* V₂Si [Pnma]: r²SCAN shear modulus 116 GPa, Young's modulus 272 GPa
* SbTe3 [P4/mmm], neutral Te vacancy: r²SCAN+rVV10 change of the net moment by a vacancy 0.00 μB
* Ba7PdTa16O48 [P31m]: B3LYP (remark: the magnetic order is undecided) net magnetic moment 0.03 μB/atom
* Lu₃Th [P6₃/mmc]: r²SCAN bulk modulus 48 GPa
* realgar (arsenic monosulfide): an optimally tuned hybrid (PBE-based) tuned share of exact exchange at short range 25.0 %, spread of the Wannier function that it's tuned on 2.28 Å²
* AuTl2Sn3 [Cm]: r²SCAN bulk modulus 40 GPa
* gallium(I) tetrachloroaluminate (GaAlCl₄) [Pnna]: r²SCAN+rVV10 shear modulus 7 GPa, Young's modulus 19 GPa
* La2Ni3IrGe4 [P4mm]: r²SCAN net magnetic moment 0.00 μB/atom
* Ca₂Nb₃O₈ [C2/m]: r²SCAN net magnetic moment 0.00 μB/atom
* BaLa₂Se₄ [I4̄2d], neutral vacant La site, La-rich: r²SCAN+rVV10 formation energy 8.13 eV
* magnesium germanium diarsenide (MgGeAs₂) [I4̄2d], put: Ga, on: Ge, density: 19, kelvin: 700, level: hse06-edges: py-sc-fermi, on r²SCAN's energies with HSE06's band edges log10 of the free holes per cm³ at 700 K 14.6, Fermi level at 700 K, above the valence-band top 0.66 eV
* V72Ge23AsN24 [Fmm2], no spin: r²SCAN formation energy -0.81 eV/atom
* dizinc stannate (Zn₂SnO₄) [Pnma], (010)-oriented surface: r²SCAN ionization energy 6.28 eV; vs lab value: Zn2SnO4 (Fd-3m): ionisation energy 7.94 eV
* Zr6Pd7Ga16 [Fm-3m]: r²SCAN volume 16.7 Å³/atom
* CuO [P42/mmc]: r²SCAN net magnetic moment 0.00 μB/atom
* La₇Ti₈RuSb₈O₄₈ [P312]: r²SCANh (remark: the magnetic order is undecided) net magnetic moment 0.07 μB/atom
* barium tellurite (BaTeO₃) [P2₁/m], (001)-oriented surface: r²SCAN surface energy 0.21 J/m2
* germanium disulphide (GeS₂) [P6₃mc]: G0W0 from r²SCAN computed band gap by G0W0 1.34 eV; vs lab value: GeS2 (phase not stated): band gap 3.4 eV
* SrCu7P8N16 [I-4]: B3LYP computed band gap 0.00 eV
* beta-Ga2O3 [C2/m], Ge on Ga's site: a hydrogen-like model (on r²SCAN's band mass) (remark: a hydrogen-like estimate) defect's donor level by DD-RSH-CAM, below the conduction-band bottom 0.03 eV, defect's deepest level by DD-RSH-CAM, from the nearer band edge 0.03 eV
* AgSb4Se7 [P-3m1]: r²SCAN+rVV10 formation energy -0.25 eV/atom
* Al₄GeC₄(101̄0) [P6₃mc]: r²SCAN surface energy 1.81 J/m2
* Ti₃GeN(010) [Cmcm], slab: large: r²SCAN adsorption energy of F by r2SCAN -2.811 eV
* Ta3Si [P42/n]: r²SCAN bulk modulus 221 GPa
* Fe₅Ni₂ [C2/m]: r²SCAN (remark: 57% if the elements aren't told apart) share of the equilibrium shape on its main form of face 19 %
* ScGaO3 [C2/m]: HSE computed band gap 5.33 eV
* AlSiCN [P3m1], Mg substituting for Al: r²SCAN, against HSE06's band edges defect's acceptor level, above the valence-band top 0.75 eV, defect's deepest level, from the nearer band edge 0.75 eV
* TlTeS [P2₁/c]: r²SCAN+rVV10 formation energy -0.16 eV/atom
* Sc6TeSe5 [C2/m], (10-1) surface: r²SCAN work function 2.86 eV
* TiPtSi [Pnma], neutral Ti vacancy, Ti-rich: r²SCAN formation energy 3.14 eV
* Bi₄As₂Se₃ [P3̄m1]: r²SCAN shear modulus 16 GPa, Young's modulus 42 GPa
* Ti₄AgGaC₂ [P6₃/mmc]: r²SCAN density 5.88 g/cm³, energy above competing phases 49 meV/atom, cohesive energy 5.65 eV/atom, states at Fermi level 0.51 per eV per atom